crystal	symmetry	system	method	remark	surface formation energy [J m⁻²]	experimental value
OsRhAl2	Fm-3m	(110) surface, 16.9 Å film	r²SCAN+SOC	doubtful: it includes the strain energy of another functional's geometry	2.5	-
Si2GeN4	P21/m	(010) surface, 6.0 Å film	MACE-MPA-0 (machine-learned potential)	-	2.2	-
orthorhombic Ca<sub>2</sub>Ag<sub>7</sub>	Cmcm, #63	(001) surface plane, 21.4 Å film	SCAN	doubtful: it includes the strain energy of another functional's geometry	0.9	-
ilmenite-type LiNbO3	R-3	(0001) surface, 4.7 Å film	PBEsol	-	0.3	-
monoclinic In<sub>3</sub>AlGa<sub>2</sub>P<sub>3</sub>As<sub>3</sub>	Cm, #8	(010) surface plane, 18.3 Å film	PBEsol+D3	doubtful: it includes the strain energy of another functional's geometry	0.7	-
D022 tantalum trialuminide	-	(100) surface plane, 9.7 Å film	PBE	-	2.0	-
orthorhombic BGaAlP<sub>3</sub>	Imm2, #44	(010) surface plane, 5.4 Å film	SevenNet-l3i5+D3(BJ) (machine-learned potential)	-	1.2	-
β-silicon nitride	-	(0001) surface plane, 5.8 Å film	PW91	doubtful: it includes the strain energy of another functional's geometry	2.6	Si3N4 (phase not stated): mean surface energy 1.8 J/m² (powder, clean, not oxidised)